According to ωB97X-D3(BJ), gaseous Mo(SiH2ClO)Cl4 has a μ_tot of 3.39 D.

At the ωB97M-V without VV10//ωB97X-D3(BJ) level, gaseous Pt(vtms)(CO)2 (name: dicarbonyl(vinyltrimethylsilane)platinum) shows a μ_tot of 0.62 D.

At the ωB97X-D3(BJ) level, gaseous WCp2F2 shows a μ_tot of 4.96 D.

According to ωB97M-V without VV10//ωB97X-D3(BJ), gaseous AsH2(NiPr2) (name: (diisopropylamino)arsine) has a μ_tot of 0.95 D.

According to ωB97X-D3(BJ), gaseous MoH(N(CH3)2)(EtCp)2 has a μ_tot of 1.72 D.

At the ωB97M-V without VV10//ωB97X-D3(BJ) level, gaseous CoCp(CO)(OH2) (name: aqua(carbonyl)(cyclopentadienyl)cobalt) (remark: a ground state's spin is unsure) shows a μ_tot of 3.70 D.

According to ωB97X-D3(BJ), gaseous HfH2I2 has a μ_tot of 0.27 D.

At the ωB97X-D3(BJ) level, gaseous MoCpI(CO)3 shows a μ_tot of 5.27 D.

According to ωB97X-D3(BJ), gaseous IrH(hfac)Cl(CO) (hfac: hexafluoroacetylacetonate) has a μ_tot of 3.08 D.

At the rev-vdW-DF2 level, gaseous Ga2(C5H10N)2(Me)4 (C5H10N has SMILES [NH-]C1CCCC1) (from the crystal with space group P21, hypothetical packing copied from the Al analogue) shows a total dipole moment μ_tot of 0.15 D, a smallest harmonic vibrational wavenumber ν̃_min of 23 cm-1, a mean distance between bonded gallium and carbon atoms of 1.979 Å and a mean distance between bonded gallium and nitrogen atoms of 2.040 Å.

According to rev-vdW-DF2, gaseous Co(C12H12) (C12H12 has SMILES c1c[cH-]c(CCc2ccc[cH-]2)c1) (from the crystal with space group P-3c1, 18 formula units per primitive cell) has a total dipole moment μ_tot of 0.34 D and a mean distance between bonded cobalt and carbon atoms of 2.082 Å.

According to ωB97X-D3(BJ), gaseous Ir(CH3N(CH3)NH)F5 (remark: spin-contaminated) has a μ_tot of 13.17 D.

At the ωB97X-D3(BJ) level, gaseous Hf(OSi(CH3)(OSiH3)2)(CH3O)(MeCp)2 shows a μ_tot of 2.93 D.

At the ωB97X-D3(BJ) level, gaseous MoH(CH3)I4 shows a μ_tot of 1.74 D.

At the ωB97X-D3(BJ) level, gaseous MoO2(CH3CH2O)Cl shows a μ_tot of 3.94 D.

At the ωB97M-V without VV10//ωB97X-D3(BJ) level, gaseous GaMe2(hmds) (name: (bis(trimethylsilyl)amido)dimethylgallium) shows a μ_tot of 0.64 D.

According to ωB97X-D3(BJ), gaseous WOCl2I2 has a μ_tot of 0.66 D.

At the ωB97X-D3(BJ) level, gaseous Ta(CH3)3(OH)2 shows a μ_tot of 1.07 D.

According to ωB97M-V without VV10//ωB97X-D3(BJ), gaseous Ti(SiMe3)(OMe)3 (name: trimethoxo(trimethylsilyl)titanium) has a μ_tot of 1.01 D.

According to rev-vdW-DF2, gaseous Zr(C12H24N3)2Cl2 (C12H24N3 has SMILES CC(C)N=C([N-]C(C)C)N1CCCCC1) (from the P1̄ crystal, 2 f.u. per primitive cell, hypothetical, assumed isostructural with the Ti analogue) has a total dipole moment μ_tot of 7.63 D, a mean distance between bonded zirconium and chlorine atoms of 2.425 Å and a mean distance between bonded zirconium and nitrogen atoms of 2.242 Å.

At the ωB97X-D3(BJ) level, gaseous Si(CH3)3(OC(CH3)(O)) shows a μ_tot of 1.81 D.

At the ωB97X-D3(BJ) level, gaseous In(NH2)Cl2 shows a μ_tot of 2.93 D.

According to ωB97X-V, gaseous Ru(Me-amd)(SiHCl2)(CO)2 (Me-amd: N,N'-dimethylacetamidinate) has a μ_tot of 4.91 D.

At the ωB97X-D3(BJ) level, gaseous Ir(CH3CH(CH3)O)(cod) (cod: 1,5-cyclooctadiene) shows a μ_tot of 2.32 D.

According to rev-vdW-DF2, gaseous Y(thd)3(C7H10N2) (C7H10N2 has SMILES CN(C)c1ccncc1) (from the crystal with space group P21, 2 formula units per primitive cell, hypothetical packing copied from the Tb analogue) has a total dipole moment μ_tot of 7.50 D, a mean distance between bonded yttrium and oxygen atoms of 2.280 Å and a mean distance between bonded yttrium and nitrogen atoms of 2.524 Å.

According to ωB97X-D3(BJ), gaseous HfH(MeCp)(CH3)2 has a μ_tot of 1.97 D.

At the ωB97M-V without VV10//ωB97X-D3(BJ) level, gaseous SeMe(OSiMe3) (name: methyl(trimethylsiloxo)selenium) shows a μ_tot of 1.46 D.

According to ωB97X-D3(BJ), gaseous MoO(C2H5)F3 has a μ_tot of 2.37 D.

According to ωB97X-D3(BJ), gaseous Hf(CH3CH(CH3)O)(N(CH3)2)3 has a μ_tot of 0.60 D.

According to ωB97X-D3(BJ), gaseous WO(SiHClF)F3 has a μ_tot of 0.90 D.

According to ωB97X-D3(BJ), gaseous triplet PtH(CH3)2(PH2) (remark: a species has a lower, rearranged form; a species is a high-lying triplet, not what would really form) has a μ_tot of 1.57 D.

At the ωB97X-D3(BJ) level, gaseous PtCl4(CO) shows a μ_tot of 3.77 D.